Computed values

rhombohedral CoAuS2 (cobalt gold sulfide) in R-3m, #166, hole carriers
functional: HSE06 + SOC
Seebeck coefficient at 600 K (doping 1e+18 per cm³): 535 μV/K
Seebeck coefficient at 600 K (doping 1e+19 per cm³): 340 μV/K
Seebeck coefficient at 600 K (doping 1e+20 per cm³): 172 μV/K
Seebeck coefficient at 600 K (doping 1e+21 per cm³): 70 μV/K

triclinic ZnIn3AsTe4 in P1, #1
functional: HSE06 + SOC
undoped conductivity over relaxation time (best conducting, 600 K): 2.6e-05 ×10¹⁸ per Ω m s
undoped conductivity over relaxation time (best conducting, 900 K): 0.0024 ×10¹⁸ per Ω m s
undoped conductivity over relaxation time (second, 600 K): 2.6e-05 ×10¹⁸ per Ω m s
undoped conductivity over relaxation time (second, 900 K): 0.0024 ×10¹⁸ per Ω m s
undoped conductivity over relaxation time (third, 600 K): 2.4e-05 ×10¹⁸ per Ω m s
undoped conductivity over relaxation time (third, 900 K): 0.0021 ×10¹⁸ per Ω m s

trigonal SrMgNiF6 (strontium magnesium nickel fluoride) in P-31c, #163
functional: r2SCAN+U
rms displacement at 298 K (F, c): 0.126 Å
rms displacement at 298 K (F, perpendicular to c): 0.115 Å

tetragonal Al2TeS4 in I4/m, #87, at 600 K
functional: r2SCAN
frequency below which heat is carried in 100 nm grains (50%): 63 cm-1
frequency below which heat is carried in 100 nm grains (90%): 235 cm-1

orthorhombic Sc3GaO6 (scandium gallium oxide) in Cmc21, #36
functional: r2SCAN
rms displacement along one axis at 0 K (Sc): 0.041 Å
rms displacement along one axis at 0 K (Ga): 0.037 Å
rms displacement along one axis at 0 K (O): 0.054 Å

tetragonal Ba3TiO5 (barium titanium oxide) in I4/mcm, #140, CB electrons
functional: HSE06 + SOC
Seebeck coefficient at 600 K (doping 1e+18 per cm³): -701 μV/K
Seebeck coefficient at 600 K (doping 1e+19 per cm³): -504 μV/K
Seebeck coefficient at 600 K (doping 1e+20 per cm³): -309 μV/K
Seebeck coefficient at 600 K (doping 1e+21 per cm³): -125 μV/K

monoclinic Sr2IrNbO6 (strontium iridium niobium oxide) in C2/m, #12
functional: r2SCAN
nearest neighbours (Nb–O): 1.98 Å
nearest neighbours (Ir–O): 2.04 Å
nearest neighbours (Sr–O): 2.55 Å

LaCuSb2 in P4/nmm
functional: PBEsol + SOC
plasma energy (a): 5.4 eV
plasma energy (c): 1.8 eV